Computed values

Task: estimate the HSE06+D3 result for a sheet of Hf2S3Se (Pm) (2 layers) (remark: doubtful).
Answer: ionisation energy 6.63 eV

Task: estimate the HSE06 hybrid DFT result for Ag2 Ga2 La3 Ni1 Sn1 (Amm2).
Answer: density of states within about 0.4 eV of the Fermi energy 0.512 states/eV per atom

Q: What does HSE06+D3(BJ) give for a nanosheet of Hf3 S8 Sn1 (P2/m) (layer count 1)?
A: The ionisation energy is 7.18 eV.

Q: What does MS-PBEl give for the (110) surface of Heusler ZrNi2In (Fm-3m) (8.8 Å film) (remark: doubtful: it includes the strain energy of another functional's geometry)?
A: The surface formation energy is 1.57 J/m².

Task: estimate the PET-MAD-S 1.6 (machine-learned potential) result for ordered Mg0.75Cd0.25Se (P-43m).
Answer: volume 26.9 Å³ per atom

Q: What does BLYP give for Re3 Ti5 (Pmm2) (remark: doubtful: it includes the strain energy of another functional's geometry)?
A: The formation energy is -0.24 eV atom⁻¹.

Task: estimate the GGA-PBEsol result for Al2 Sn4 Sr3 (C2/m).
Answer: formation energy -0.51 eV atom⁻¹

Q: What does r2SCAN+D3(BJ) give for Ba1 F1 Sb1 Se2 (P2_1/c)?
A: The a-axis length is 14.32 Å, the unit cell dimension b is 6.214 Å, the unit-cell parameter c is 6.179 Å, the density ρ is 5.269 g/cc, the mean NN distance is 2.598 Å and the conventional-cell β is 91.90 °.

Q: What does GGA-PBEsol give for C2 N2 Nb1 Zr3 (P-6m2)?
A: The B_0 is 265 GPa.

Task: estimate the PET-MAD-S 1.6 (machine-learned potential) result for the Cd3 Mg2 S1 Te4 (11-20) surface (R3m) (film 6.7 angstroms in thickness).
Answer: surface formation energy 0.34 J/m²

Task: estimate the PET-MAD-S 1.6 (machine-learned potential) result for a neutral V(In) center (site 2 of 3) in Al1 In6 Sb7 (I-4m2) (28-atom host supercell, chemical potentials taken from the elemental phases).
Answer: energy of formation 2.94 eV

Task: estimate the HSEsol result for the Ca1 Zn1 (11-20) surface (R-3m) (film 6.5 angstroms in thickness).
Answer: density of states within about 0.2 eV of the Fermi energy 0.671 states/eV per atom

Q: What does HSE06 hybrid DFT give for the Pb2 S3 Sn2 Te1 (100) surface (P-1) (film 20.7 angstroms in thickness) (remark: doubtful: it includes the strain energy of another functional's geometry)?
A: The surface formation energy is 0.24 J/m².

Q: What does r2SCAN meta-GGA give for a neutral Sc(Ni) center in C1 Co2 Ni1 Sc1 (P4/mmm) (30-atom host supercell, chemical potentials taken from the elemental phases) (remark: doubtful: it includes the strain energy of another functional's geometry)?
A: The energy of formation is 0.37 eV.

Q: What does HISS give for Ge1 Si5 W3 (Fmm2)?
A: The density of states within about 0.4 eV of the Fermi energy is 0.067 states/eV per atom.

Task: estimate the rev-vdW-DF2 result for Pb substituting for Al in HfTi2Al4 (I4/mmm) (1 in 16).
Answer: substitution energy 1.36 eV